Simulation summary

Task: estimate the r2SCAN result for hexagonal MgN3Ta2 (P63/mcm).
Answer: electron occupation of the 5d subshell per tantalum atom 3.2, occupied Ta 5d band centre relative to EF -4.81 eV, electron occupation of the 2p subshell per nitrogen atom 4.3 and occupied N 2p band centre relative to EF -5.82 eV

Task: estimate the r2SCAN result for cubic BaPt4Si12 (Im-3).
Answer: electron occupation of the 5p subshell per barium atom 5.9, occupied Ba 5p band centre relative to EF -12.78 eV, electron occupation of the 5d subshell per platinum atom 8.9, occupied Pt 5d band centre relative to EF -4.10 eV, electron occupation of the 3p subshell per silicon atom 2.7 and occupied Si 3p band centre relative to EF -3.34 eV